First-principles data

- V3Se2 (space group I4/mmm): HSEsol electronic DOS in a window of about ±0.2 eV centered on the Fermi energy 0.379 states/eV per atom
- ZnMgPtSb (space group F-43m): N12 electronic DOS in a window of about ±0.2 eV centered on the Fermi energy 0.451 states/eV per atom, mean Fermi speed 7.522 10⁵ m/s